[rev-vdW-DF2] hydroxylated α-cristobalite SiO2(101) (single silanols, 4.9 OH/nm²), band of the Hf-O stretch of OH bonded to Hf (mixed with the bend of OH bonded to Hf; the 2nd highest in wavenumber of 3 such; one mode per cell) at the reacting site before the step Hf-O-H* + InMe3 → Hf-O-InMe2* + CH4 (earlier: HfCl4 binds at O-H and loses Cl as HCl, then H2O replaces the grafted group's Cl with OH, releasing HCl (three times)), in-plane cell area of 1.6 nm²: average bond length for the stretching mode = 1.998 Å
[rev-vdW-DF2] Si(110) with adsorbed H covering the rest of the surface, band of the Si-H stretch of SiH bonded to Ge and two Si (one mode per cell) beside the reacting site before the step BH3(g) → BH2* + H* (at two bonded surface atoms (bare Ge and bare Ge)), in-plane cell area of 1.3 nm²: average bond length for the stretching mode = 1.511 Å
[r2SCAN+rVV10] hydroxylated (-111) surface of monoclinic HfO2 with 2.3 terminal OH/nm² and 2.3 bridging OH/nm², band of the antisymmetric C-H stretch of CH2 bonded to Al and C (mixed with the antisymmetric C-H stretch of CH3 bonded to C; one mode per cell) at the reacting site after the step O-H* + AlEt3 → O-AlEt2* + C2H6, in-plane cell area of 1.3 nm² (remark: the product may have lower forms): average bond length for the stretching mode = 1.099 Å, bond-projected interatomic force constant in Cartesian coordinates = 28.7 eV/Å², contribution of the assigned motion to the band = 58 %
[r2SCAN+rVV10] adsorbate-free Ru(0001), band of the antisymmetric W-F stretch of F bonded to W (one mode per cell) at the reacting site before the step WF4* → WF3* + F* (earlier: WF6 dissociates at its bond to F, then the fragment gives F to the face), in-plane cell area of 1.0 nm²: average bond length for the stretching mode = 1.847 Å, bond-projected interatomic force constant in Cartesian coordinates = 27.5 eV/Å²
[rev-vdW-DF2] amorphous InGaZnO4 with a surface OH density of 6.9 nm⁻², band of the antisymmetric Si-O stretch of O bonded to Ga and Si (mixed with the Ga-O stretch of O bonded to Ga and Si; one mode per cell) at the reacting site after the step O-H* + O-SiH2(NHtBu)* → (O)2SiH2* + tBuNH2 (earlier: SiH2(NHtBu)2 binds at O-H and loses NHtBu as tBuNH2), in-plane cell area of 1.2 nm² (remark: one small patch, and a learned potential made the glass; the product may have lower forms): average bond length for the stretching mode = 1.646 Å